Computed values

* MoTa2W2 [I4mm], biaxially strained by +1% in the (001) plane: PET-OMat-S (machine-learned potential) elastic strain energy 3.990 meV per atom, mean in-plane stress σ∥ (positive = tensile) 3.775 GPa